Calculated properties

## amorphous InGaZnO4, O atom (neighbours Ga at 1.82 Å (which has 4 O), Zn at 1.98 Å (5 O), In at 2.26 Å (6 O), Zn at 2.29 Å (4 O); 3.9 Å from the defect) at interstitial H (charge -1; as H on metal; nearest metals Ga at 1.6 Å, Zn at 1.8 Å, Zn at 2.9 Å, Ga at 3.1 Å and Zn at 3.5 Å)
r2SCAN ΔSCF results
remark: not checked against measurements; a learned potential made the glass; usually not the lowest form at this charge; includes a lasting rearrangement of the glass; without the cell's charged background, about 0.2 eV higher per unit of positive charge
XPS chemical shift ΔEb of the O 1s level relative to its mean in the defect-free film: 0.22 eV